Experiment gives unstrained SiC (cubic, F-43m) a smallest direct gap of 6.0 eV (300 K). Calculations on 2H-SiC (P6₃mc, No. 186) ((0001) plane strained biaxially by +2%) with GW (G0W0@PBE) yield a theoretical smallest direct gap of 4.665 eV. With PBE+D3(BJ), we obtain for monoclinic BiSb₃S₂Te₄ (Cm, No. 8) (remark: doubtful: the gap is so narrow that the bands may be crossed or inverted) a theoretical smallest direct gap of 0.122 eV.